Computed values

DFT-HSE06 predicts that N on O's site in amorphous InGaZnO4 (at an O site originally bonded to Ga at 1.89 Å, Zn at 2.07 Å, In at 2.13 Å, Zn at 2.15 Å) (remark: a learned potential made the glass; not checked against measurements, and a related check on crystals missed; a single hole may be bound too weakly; one site in one model) has an effective correlation energy U of 0.03 eV.
DFT-r2SCAN gives a C3≡Si• dangling bond near the SiO2/4H-SiC(11-20) interface (site 0.8 Å into 4H-SiC from slab interface 2) (remark: one site in one model; the same calculation in HSE06 failed its lab check) an effective correlation energy U (charge 0) of 1.34 eV.
TASK gives interstitial H near the interface of SiO2 on the polar faces of Al0.25Ga0.75N (4.8 Å into the Al0.25Ga0.75N from interface 2, the N face, (000-1), of Al0.25Ga0.75N against SiO2, bonded to 1 N at charge +1, bonded to 2 Al + 1 Ga at charge -1) (remark: one site in one model; the same calculation in HSE06 missed its lab check) an effective correlation energy U (charge 0) of -2.44 eV.
DFT-r2SCAN predicts that V_N near the SiO2/Si3N4 interface (d = 6.2 Å from interface 2 into a-Si3N4, local coordination 3 × Si) (remark: one site in one model; a nearby site is lower; a lower state of another sort isn't counted; the same calculation in HSE06 missed its lab check) has an effective correlation energy U (charge +1) of 1.26 eV and an effective correlation energy U (charge 0) of 1.14 eV.
TASK gives a germanium dangling bond with two Si back-bonds and one Ge back-bond near the SiO2/Si0.25Ge0.75(001) interface, Si0.25Ge0.75 relaxed (Si0.25Ge0.75 side of interface 1, d = 1.4 Å) (remark: one site in one model; the same calculation in HSE06 failed its lab check on Si and SiC) an effective correlation energy U (charge 0) of 0.73 eV.
HSE06 (relaxed in HSE06) predicts that self-trapped holes (a peroxide at charge +2) in amorphous In-Ga oxide (In:Ga = 2:1) (on atoms within a few Å of an O site at the top of the valence band, originally bonded to Ga at 1.86 Å, Ga at 1.87 Å, In at 2.15 Å) (remark: a learned potential made the glass; not checked against measurements, and a related check on crystals missed; one site in one model; includes a lasting rearrangement of the glass) has an effective correlation energy U of -0.84 eV.